DFT results

| crystal | symmetry | case | functional | result |
|---|---|---|---|---|
| lithium niobite | P6$_3$/mmc, hexagonal | - | PBE0-1/3 | computed electronic band gap 3.65 eV |
| ordered Ca$_3$Si$_{0.5}$Ge$_{0.5}$O | P4/mmm, tetragonal | 2:2 superlattice | SevenNet-0+D3(BJ) (machine-learned potential) | atomic volume 20.3 Å³ per atom |
| Ca2Pb4Te3Se3 | Pmmn | 2 + 2 superlattice | DFT (PBEsol) | atomic volume 30.4 Å³ per atom |
| Pt$_3$Rh$_3$Mg$_4$In$_2$ | Pmma, orthorhombic | 2:2 superlattice | DFT (r2SCAN) | density 10.76 g/cm^3; average nearest-neighbor distance 2.690 angstrom; lattice constant a 4.411 angstrom; lattice parameter b 9.685 angstrom; c-axis length 8.825 angstrom; average distance between Rh and its 8 nearest neighbours 2.720 angstrom |
| Ag$_2$SnAsS$_4$ | P1, triclinic | - | hybrid DFT (HSE06) | computed electronic band gap 0.00 eV |
| Rh$_6$CoNi | Pmma, orthorhombic | 2:2 superlattice | DFT (PBEsol) | computed electronic band gap 0.00 eV |
| Hf$_6$MnInBi | P-6, hexagonal | - | DFT (PBEsol) | formation energy from the elements -0.21 eV per atom |
| Ba$_2$Zn | I4/mmm, tetragonal | - | PET-OMAD-S (machine-learned potential) | formation energy from the elements -0.09 eV per atom |